crystal; symmetry; system; method; remark; result
Au₂SnSb; R-3m, no. 166; biaxial ε∥ = +1.5%, (11-20) plane; hybrid DFT (HSE06); without LO-TO splitting; highest phonon wavenumber at q = 0 (without LO–TO splitting) 120 cm⁻¹
ZrPtAl; P-62m, no. 189; -; PBEsol+SOC; doubtful: it includes the strain energy of another functional's geometry; E_form -1.1 eV/atom
VRuPtPd; Pmmm, no. 47; -; TM; -; E_form -0.3 eV/atom
InAl₂N₃; Cmc2₁, no. 36; -; DFT (r2SCAN); -; E_form -1.2 eV/atom
PbCaS2; R-3m; -; DFT (PBEsol); without LO-TO splitting; highest phonon wavenumber at q = 0 (without LO–TO splitting) 250 cm⁻¹
ordered Ga₀.₅Al₀.₅N; Pmmn, no. 59; biaxial ε∥ = -2%, (100) plane; DFT (r2SCAN); -; "unit cell dimension a 2.945 Å; unit-cell parameter b 4.045 Å; c-axis lattice parameter 5.738 Å; mass per unit volume 6.060 g/cc; mean nearest-neighbour distance 2.017 Å; shortest bond length from N to its first coordination sphere 2.010 Å"
Al4AsSb3; I-42m; -; PBEsol+D3(BJ); doubtful: it includes the strain energy of another functional's geometry; E_form -0.1 eV/atom
Au2ZnAsS4; I-42m; -; DFT (PBEsol); -; density of states N(E) averaged over approximately EF ± 0.2 eV 0.399 states/eV per atom